Compound	Space group	Case	Theory	Remark	Result
orthorhombic Zn2ZrGe2 (001) surface	Cmcm	7.6 Å film	MS-B86bl	-	density of electronic states g(E) within roughly 0.2 eV on either side of the Fermi level 0.429 states/eV per atom
hexagonal VIr3 (0001) surface	P6_3/mmc	8.6 Å film	PBEsol	-	density of electronic states g(E) within roughly 0.2 eV on either side of the Fermi level 0.837 states/eV per atom
TiAuAl	-	(11-20) film, about 11 Å thick, with In for the outermost Al	PBEsol	-	density of electronic states g(E) within roughly 0.2 eV on either side of the Fermi level 1.038 states/eV per atom
tetragonal Co3Pt4Cu (110) surface	P4/mmm	3.8 Å film	r2SCAN+rVV10	-	density of electronic states g(E) within roughly 0.2 eV on either side of the Fermi level 0.886 states/eV per atom; degree of spin polarisation around EF -63.69 %; largest on-site spin moment 2.316 Bohr magnetons
Heusler ZrNi2Sn (110) surface	-	4.4 Å film	BEEF-vdW	-	density of electronic states g(E) within roughly 0.2 eV on either side of the Fermi level 1.026 states/eV per atom
hexagonal zirconium(IV) telluride	P6_3mc	-	HSE06+D3(BJ)	-	density of electronic states g(E) within roughly 0.2 eV on either side of the Fermi level 0.170 states/eV per atom
ScRu2P2	I4/mmm	(100) surface, 4.0 Å film	HSE06	-	density of electronic states g(E) within roughly 0.2 eV on either side of the Fermi level 0.590 states/eV per atom
tetragonal Ta2MoPd (110) surface	P4/mmm	6.9 Å film	r2SCAN+SOC	doubtful	density of electronic states g(E) within roughly 0.2 eV on either side of the Fermi level 0.669 states/eV per atom
monoclinic AgCuNiSn (010) surface	P2_1/m	6.5 Å film	r2SCAN	doubtful	density of electronic states g(E) within roughly 0.2 eV on either side of the Fermi level 0.446 states/eV per atom
cubic MgAuSb (110) surface	F-43m	6.8 Å film	r2SCAN	-	density of electronic states g(E) within roughly 0.2 eV on either side of the Fermi level 0.265 states/eV per atom
rhombohedral Y2PTe	R-3m	-	HSE06	-	density of electronic states g(E) within roughly 0.2 eV on either side of the Fermi level 0.328 states/eV per atom; mean magnitude of the group velocity on the Fermi surface 6.690 10⁵ m/s
hexagonal AuZn5	P-62m	-	PBEsol	-	density of electronic states g(E) within roughly 0.2 eV on either side of the Fermi level 0.167 states/eV per atom
Rh3Sn4	R-3m	(10-11) surface, 10.5 Å film	vdW-DF-C09	-	density of electronic states g(E) within roughly 0.2 eV on either side of the Fermi level 0.571 states/eV per atom
Cr3Rh7	C2/m	(110) surface, 14.4 Å film	PBEsol	not the ground state	density of electronic states g(E) within roughly 0.2 eV on either side of the Fermi level 1.161 states/eV per atom; degree of spin polarisation around EF 31.28 %; largest on-site spin moment 2.642 Bohr magnetons
hexagonal BaPdAs (11-20) surface	P-6m2	4.3 Å film	r2SCAN	doubtful	density of electronic states g(E) within roughly 0.2 eV on either side of the Fermi level 1.038 states/eV per atom
tetragonal MnFeHfSi2 (100) surface	I-4m2	3.7 Å film	HLE17	-	density of electronic states g(E) within roughly 0.2 eV on either side of the Fermi level 0.973 states/eV per atom; degree of spin polarisation around EF -37.26 %; largest on-site spin moment 3.404 Bohr magnetons
Co4PtNi8	C2/m	(110) surface, 9.6 Å film	r2SCAN	-	density of electronic states g(E) within roughly 0.2 eV on either side of the Fermi level 0.952 states/eV per atom; degree of spin polarisation around EF -69.76 %; largest on-site spin moment 2.207 Bohr magnetons
LaCo2Ga5	Immm	(100) surface, 4.0 Å film	PBEsol	-	density of electronic states g(E) within roughly 0.2 eV on either side of the Fermi level 0.724 states/eV per atom
BaSrAl2	Cmcm	(110) surface, 8.8 Å film	rev-vdW-DF2	-	density of electronic states g(E) within roughly 0.2 eV on either side of the Fermi level 1.154 states/eV per atom
tetragonal TaWSi4 (110) surface	P4/mmm	11.4 Å film	r2SCAN+SOC	-	density of electronic states g(E) within roughly 0.2 eV on either side of the Fermi level 0.503 states/eV per atom
tetragonal GdPt2Ge2 (100) surface	P4/nmm	6.4 Å film	PBEsol	-	density of electronic states g(E) within roughly 0.2 eV on either side of the Fermi level 0.874 states/eV per atom; largest on-site spin moment 6.967 Bohr magnetons
monoclinic RuBiAs (010) surface	P2_1/c	6.4 Å film	PBEsol	-	density of electronic states g(E) within roughly 0.2 eV on either side of the Fermi level 0.639 states/eV per atom
tetragonal Zr2Zn3	P4/mbm	-	r2SCAN	-	density of electronic states g(E) within roughly 0.2 eV on either side of the Fermi level 0.325 states/eV per atom
monoclinic La4RuAu (110) surface	C2/c	13.9 Å film	HSE06	-	density of electronic states g(E) within roughly 0.2 eV on either side of the Fermi level 0.758 states/eV per atom